First-principles data

Formula; System; Method; Remark; Result
hydroxylated m-HfO2(-111) surface with terminal OH, bridging OH and H2O coverages of 2.3, 2.3 and 2.3 nm⁻²; "surface O atom (bonded to H and Hf, and to Hf of the adsorbate; accepting an H bond from O; level with the adsorbate-free surface's top heavy atom) beside intact adsorbed HfCl4, coverage 0.76 per nm²"; r²SCAN on r²SCAN+rVV10 geometries; a bond of the surface opens; "Bader effective charge of oxygen in the ground state -1.34 e; Bader charge on core-ionised O, counting the hole's positive charge -0.84 e"
hydroxylated α-Al2O3(0001), with 15.3 bridging OH per nm²; "surface O atom (bonded to H and 2 Al, and to Co of the adsorbate; donating an H bond to O; 0.1 Å above the adsorbate-free surface's top heavy atom; one of 2 alike) beside the adsorbed product of the step O-H* + CoCp2 → O-Co(C5H5)* + CpH, coverage 0.73 per nm²"; r²SCAN on r²SCAN+rVV10 geometries; "the program warned about the relaxation's electronic state; the product may have lower forms"; "Bader effective charge of oxygen in the ground state -1.46 e; Bader charge on core-ionised O, counting the hole's positive charge -0.91 e"
hydroxylated anatase TiO2(001), with 4.7 terminal OH per nm²; "O atom (in F2HOTi; bonded to H and Ti, and to Ti of the surface; donating an H bond to O) of the adsorbed product of the step O-TiF3* + H2O → O-TiF2(OH)* + HF (earlier: TiF4 binds at O-H and loses F as HF), coverage 0.78 per nm²"; r²SCAN on r²SCAN+rVV10 geometries; "the real surface's full reconstruction is left out; the product may have lower forms"; "Bader effective charge of oxygen in the ground state -1.25 e; Bader charge on core-ionised O, counting the hole's positive charge -0.82 e; core-hole-induced increase in the adsorbate's Bader electron count (overestimates CT) 0.34"